| Crystal | Case | Theory | Remark | Result |
|---|---|---|---|---|
| the reaction Ru(EtCp)(dmpd)* → Ru(CH3C(CH)CHC(CH2)CH3)(EtCp)* + H* on Ru(0001) precovered with 1.3 dmpd per nm² | 1.59 nm² cell, dmpd: 2,4-dimethylpentadienyl | optB88-vdW//rev-vdW-DF2 | the same calculation in rev-vdW-DF2 missed its lab check on clean surfaces' barriers; it binds differently on the clean surface | transition-state energy relative to that on the clean surface, both referenced to the gas phase 0.50 eV |
| InGaZnO4 (amorphous) | Zn atom (neighbours O at 1.94, 1.98 and 2.06 Å; H at 1.72 and 1.74 Å; nearest metal Zn at 2.71 Å; 1.72 Å from the defect) at an O vacancy holding two H (charge +1; as two H on metals; the missing O was bonded to 1 Ga and 3 Zn; nearest metals Zn at 1.8 Å, Zn at 1.9 Å, Zn at 2.6 Å, Ga at 3.1 Å and In at 3.4 Å) | r2SCAN meta-GGA | a learned potential made the glass; the structure isn't a minimum in HSE06; this form is never the stable one in HSE06 | s-orbital spin population in the atom's PAW sphere -0.011 electrons; spin-up minus spin-down p occupancy of the atom's PAW sphere -0.001 electrons; d-projected spin population within the atomic PAW sphere 0.076 electrons |
| freestanding (-111)-oriented monoclinic ZrO2 (P21/c) thin film with a thickness of 6 cation layers | bare, doped with 2 Y for Zr and 1 O vacancy per 44 Å² cell, dopants in the second cation layer | r²SCAN+rVV10 | not checked against measurements | E_sol (from bixbyite Y2O3, releasing m-ZrO2) 0.403 eV per Y; doping-induced change in the vacuum level difference (dopant-side surface minus opposite surface) -0.51 eV |
| the gas-phase ion-pair formation e⁻ + SiH2MeCl → SiH2Me⁺ + Cl⁻ + e⁻ | - | PBE0-D3(BJ)//ωB97X-D3(BJ) | not checked against measurements | thermochemical threshold Eth(0 K) 8.61 eV |
| wz-AlN with a cation-site Y concentration of 25% | stress-free, one quasi-random Al36Y12N48 cell, uniform polarization reversal through the layered hexagonal structure | GGA-PBEsol | not checked against measurements | polarization switching barrier 188.7 meV per formula unit; reaction energy of polarization switching, E_final − E_initial, without dopant rearrangement 9.7 meV per formula unit |
| second intermediate in the aqueous cleavage of the Si-Si bond of Si(OSiH3)3-SiH3 (a cluster model of silicon under its native oxide) by F⁻ | 3 further explicit waters, etchant at 1 mol/L, associative path; at this point: with the bond broken and a new group on the center | ωB97M-V/SMD//B3LYP-D4 | - | IAO partial charge of the central Si 2.00 e; partial charge on the leaving silicon from intrinsic atomic orbital analysis -0.29 e; Si-F Wiberg bond order (new bond) 0.63 |
| wz-AlN with a cation-site Sc concentration of 4.17% | stress-free, one quasi-random Al46Sc2N48 cell, uniform polarization reversal through the layered hexagonal structure | GGA-PBEsol | the same calculation in r2SCAN+rVV10 missed its lab check; real films switch at far lower fields | Ec,int from the path's maximum slope, forward direction 25.0 MV/cm; homogeneous-switching coercive field from the path's steepest slope, backward 25.1 MV/cm |
| α-cristobalite SiO2(101) with 4.9 single silanols per nm² | band of the bend of OH bonded to Hf and Si (mixed with the Si-O stretch of OH bonded to Si; motion of the slab's own bonds; one mode per cell) at the reacting site after the step O-H* + Hf(OMe)4 → O-Hf(OMe)3* + MeOH, 1.6 nm² cell | r²SCAN+rVV10 | not checked against measurements; the product may have lower forms | per-cell infrared absorption intensity for light polarized normal to the surface 110 km/mol |
| 2-atom Bi cluster on bare NiSi(010), in the setting Pnma, whose b is the shortest axis | lowest form found, including any reaction with the surface | r²SCAN+rVV10 | this method missed its lab check; may include a change of the surface itself; it reacts with the surface, and a lower structure may well be missing; the thin slab distorts; the surface is metastable, as it has a lower form | island binding energy per atom with respect to well-separated adatoms (> 0 if bound) 0.05 eV; Eb = (E_slab + n E_atom − E_cluster/slab)/n 3.52 eV |
| L10 IrNb | r2SCAN structure | GGA-PBEsol | the lattice has imaginary phonons at 295 K in one or more functionals | specific Sharvin conductance, (001) plane 1.13 ×10¹⁵ S/m²; specific Sharvin conductance, (100) plane 1.21 ×10¹⁵ S/m²; specific Sharvin conductance, (110) plane 1.34 ×10¹⁵ S/m²; specific Sharvin conductance, (101) plane 1.29 ×10¹⁵ S/m²; specific Sharvin conductance, (111) plane 1.34 ×10¹⁵ S/m² |
| In2O3 (amorphous) | In atom (bonded to 6 O at 2.12 to 2.40 Å), defect-free, quenched sample 1 | r²SCAN with semicore states | such values missed their lab check, which had only other elements; a learned potential made the glass | quadrupole coupling constant C_Q of ¹¹⁵In -185 MHz |
| reaction BC* → B* + C* on Al/Rh-terminated RhAl(110) | - | RPBE//rev-vdW-DF2 | - | intrinsic activation energy of the surface step, from the adsorbed reactant 1.62 eV |